MgGeTeO6 (space group P312)
functional: DFT-PBEsol
elastic constant C33: 161.3 GPa
elastic constant C44: 55.28 GPa
ν_VRH: 0.267
polycrystalline longitudinal sound velocity: 6.467 km s⁻¹
aggregate shear-wave velocity V_S: 3.649 km s⁻¹
Debye characteristic temperature from elastic data: 545.2 K

Hf5Al2N3 (space group R-3m)
functional: DFT-PBEsol
elastic constant C33: 297.9 GPa
elastic constant C44: 138.4 GPa
ν_VRH: 0.217
polycrystalline longitudinal sound velocity: 5.553 km s⁻¹
aggregate shear-wave velocity V_S: 3.339 km s⁻¹
Debye characteristic temperature from elastic data: 450.1 K